- Ca6GaAu7 intermetallic [P1], far configuration: PBEsol density of states within about 0.4 eV of the Fermi level 0.481 states/eV per atom
- Cs2AgPbBr5Cl [I4mm]: rev-vdW-DF2 density of states within about 0.4 eV of the Fermi level 0.178 states/eV per atom
- TaWMoSi6 (tantalum tungsten molybdenum silicide) [I4mm], neutral Si vacancy (next to 1 Mo, 5 Si and 4 W), 36-atom supercell: PBEsol density of states within about 0.4 eV of the Fermi level 0.315 states/eV per atom
- Nb3V2C2N3 [P3m1], neutral Nb vacancy (site 3 of 3), 40-atom supercell: PBEsol density of states within about 0.4 eV of the Fermi level 0.456 states/eV per atom
- TaNbVW intermetallic, film, in (110) orientation,, thickness ~11 Å, Mo replacing the outermost Nb atoms: HSE12s density of states within about 0.2 eV of the Fermi level 0.902 states/eV per atom
- Sr3Ag2In9 intermetallic [C2/m], neutral antisite In on the Sr sublattice (17-fold site), 28-site supercell, all Δμ = 0 relative to the elemental phases: r²SCAN defect formation energy 2.33 eV
- delafossite AgInO2, Sb atom occupying an Ag lattice site, 1 out of 7: rev-vdW-DF2 (remark: doubtful: it includes the strain energy of another functional's geometry) substitution energy 0.29 eV
- W2NiP3 (tungsten nickel phosphide) [C2/m], (1 0 0) surface plane, 18.2 Å thick film: rev-vdW-DF2 work function 4.79 eV